Within PET-OMat-S (machine-learned potential), GaY₂BN₄ in Pm, monoclinic (remark: without LO-TO splitting) is found to have a top optical phonon of 1194 cm⁻¹.
A two-dimensional crystal of WMoSe₄ (in-plane ε_xx = ε_yy = -2%) was studied in PET-MAD-S 1.6 (machine-learned potential) (remark: without LO-TO splitting), where its top optical phonon equals 342 cm⁻¹.